At the r2SCAN+rVV10 level, a Cl atom (bonded to Ti of the surface) of reacted SiH2Cl2 (split into ClH2Si (on O and Ti) and Cl (on Ti)) on bare anatase TiO2(101) (coverage 0.86 per nm²) (remark: other products may be lower) shows an interatomic distance of the Cl-Ti bond (adsorbate to substrate) of 2.32 Å and a height above the topmost non-hydrogen atom of the adsorbate-free surface of 1.6 Å.

According to r2SCAN+rVV10, a Cl atom (bonded to Ti of the surface) of reacted SiMeCl3 (split into CH3Cl2Si (on Ti) and Cl (on Ti)) on bare TiN(100) (coverage 0.86 per nm²) (remark: other products may be lower) has an interatomic distance of the Cl-Ti bond (adsorbate to substrate) of 2.36 Å and a height above the topmost non-hydrogen atom of the adsorbate-free surface of 2.4 Å.